Computed values

## rhombohedral Ge<sub>2</sub>O<sub>3</sub> [R-3]
DFT-LDA results
atomic volume: 12.8 Å³ per atom

## Ga3Al5P8 [P3m1]
PET-MAD-S 1.6 (machine-learned potential) results
atomic volume: 20.5 Å³ per atom

## tetragonal InSn [P4/mmm], P = 2 GPa
HSE06 hybrid DFT results
atomic volume: 26.1 Å³ per atom

## rhombohedral In<sub>7</sub>As<sub>2</sub>Sb<sub>5</sub> [R3m]
HSE06 hybrid DFT results
atomic volume: 33.2 Å³ per atom

## rhombohedral BaMg<sub>2</sub>As<sub>2</sub>O<sub>8</sub> [R-3], P = 6 GPa
r2SCAN+D4 results
atomic volume: 11.8 Å³ per atom

## rhombohedral CoPt<sub>2</sub>NiSi<sub>2</sub> [R3m], (0001)-plane biaxial strain: +0.75%
SCAN+rVV10 results
atomic volume: 13.3 Å³ per atom

## rhombohedral Ca<sub>2</sub>Rh<sub>3</sub>Mg [R-3m]
PET-OMat-S (machine-learned potential) results
atomic volume: 19.0 Å³ per atom

## trigonal CdHg<sub>2</sub>SeTe<sub>2</sub> [P3m1]
HSE06 hybrid DFT results
atomic volume: 33.4 Å³ per atom

## orthorhombic AgIn [Pmma]
PET-OMAD-S (machine-learned potential) results
atomic volume: 19.8 Å³ per atom

## hexagonal TiWAl [P6<sub>3</sub>/mmc]
SCAN+rVV10 results
atomic volume: 15.3 Å³ per atom

## Mg2AuAlTe4 [I-42m]
PBEsol+D3(BJ) results
atomic volume: 30.2 Å³ per atom

## tetragonal HfNbIr<sub>4</sub>Zn<sub>2</sub> [P4/mmm]
r2SCAN meta-GGA results
atomic volume: 15.2 Å³ per atom

## Ti3WAl2 [P4/mmm]
HISS results
atomic volume: 15.9 Å³ per atom

## orthorhombic TiNbMoGa [Cmm2]
MS-PBEl results
atomic volume: 16.1 Å³ per atom

## trigonal GaAlBAs<sub>3</sub> [P3m1], (0001)-plane biaxial strain: +3%
SOGGA11 results
atomic volume: 20.6 Å³ per atom

## InGa2Al2As5 [I-4m2]
DFT-LDA results
atomic volume: 23.6 Å³ per atom